Within HSE, Ac$_{2}$FrSbTe$_{2}$ (space group No. 194) is found to have a calculated E$_{gap}$ of 1.3 eV.
Within r²SCAN, Pt$_{11}$Ni$_{13}$ (space group No. 139) is found to have a ΔE$_{f}$ of -0.1 eV per atom.
IrMgAc$_{3}$ (space group No. 63) was studied in GGA-PBEsol, where its density ρ equals 8.31 g/cm^3, its energy above the convex hull of competing phases equals 56 meV atom⁻¹ and its Fermi-level density of states equals 0.85 per eV per atom.
HfSc$_{5}$Se$_{8}$ (space group No. 71) was studied in r²SCAN, where its density ρ equals 5.43 g/cm^3, its energy above the convex hull of competing phases equals 7 meV atom⁻¹, its energy of cohesion equals 5.21 eV per atom and its Fermi-level density of states equals 0.42 per eV per atom.